Computed values

Ba$_2$Ni$_2$S [P6$_3$/mmc] by r²SCAN → width of the hyperbolic range of photon energy 0.00 eV, chroma C* 4, lightness L* 65, redness a* 1, yellowness b* -4, share of sunlight that a flat surface absorbs 60 %
Pd2IrTe4 [P2/m] by r2SCAN+rVV10 → width of the hyperbolic range of photon energy 0.00 eV, chroma C* 3, lightness L* 77, redness a* 0.00, yellowness b* 3, least plasma energy over polarisations 2.92 eV
NbMo$_2$Si$_6$ [Fmmm] by r2SCAN+rVV10 → width of the hyperbolic range of photon energy 0.00 eV, chroma C* 4, lightness L* 75, redness a* -4, yellowness b* -2, least plasma energy over polarisations 2.59 eV
BaRu$_2$Sn$_2$ [Fddd] by r²SCAN → width of the hyperbolic range of photon energy 0.00 eV, chroma C* 5, lightness L* 75, redness a* 1, yellowness b* 5, share of sunlight that a flat surface absorbs 51 %
RaNi$_2$As$_2$ [I4/mmm] by r²SCAN → width of the hyperbolic range of photon energy 0.00 eV, chroma C* 6, lightness L* 64, redness a* 1, yellowness b* 6, least plasma energy over polarisations 2.73 eV
ReTcP [Pnma] by r²SCAN → width of the hyperbolic range of photon energy 0.00 eV, chroma C* 5, lightness L* 78, redness a* 5, yellowness b* -2, least plasma energy over polarisations 3.62 eV
Li$_2$In$_3$ [P4/mbm] by r²SCAN → width of the hyperbolic range of photon energy 0.00 eV, chroma C* 0.00, lightness L* 93, redness a* 0.00, yellowness b* 0.00, least plasma energy over polarisations 6.27 eV
Lu$_2$B [P-3m1] by r²SCAN → width of the hyperbolic range of photon energy 0.00 eV, chroma C* 8, lightness L* 75, redness a* 4, yellowness b* 7, least plasma energy over polarisations 1.58 eV
KRu$_2$Ge$_2$ [Fddd] by r²SCAN → width of the hyperbolic range of photon energy 0.07 eV, chroma C* 5, lightness L* 72, redness a* -3, yellowness b* 4, least plasma energy over polarisations 1.49 eV
YCdSb [P4/nmm] by r²SCAN → width of the hyperbolic range of photon energy 0.00 eV, chroma C* 2, lightness L* 74, redness a* -1, yellowness b* -2, least plasma energy over polarisations 3.46 eV
Ru2RhPt4H [I4/mmm] by r²SCAN → width of the hyperbolic range of photon energy 0.00 eV, chroma C* 2, lightness L* 89, redness a* 0.00, yellowness b* 2, least plasma energy over polarisations 5.29 eV
Ti$_2$CdC [P6$_3$/mmc] by r²SCAN → width of the hyperbolic range of photon energy 0.00 eV, chroma C* 5, lightness L* 71, redness a* 4, yellowness b* -3, least plasma energy over polarisations 2.00 eV
HfZrNi [Fmmm] by r²SCAN → width of the hyperbolic range of photon energy 0.00 eV, chroma C* 5, lightness L* 82, redness a* 1, yellowness b* 5, least plasma energy over polarisations 2.62 eV
CaCu5 [P6/mmm] by r²SCAN → width of the hyperbolic range of photon energy 0.00 eV, chroma C* 6, lightness L* 84, redness a* -1, yellowness b* 6, least plasma energy over polarisations 5.53 eV
Li$_3$Pt$_2$Bi$_2$ [I-42d] by r2SCAN+rVV10 → width of the hyperbolic range of photon energy 0.00 eV, chroma C* 33, lightness L* 76, redness a* 9, yellowness b* 31, least plasma energy over polarisations 4.43 eV
C14 VBe$_2$ [P6$_3$/mmc] by r²SCAN → width of the hyperbolic range of photon energy 0.00 eV, chroma C* 3, lightness L* 81, redness a* -2, yellowness b* 2, least plasma energy over polarisations 2.81 eV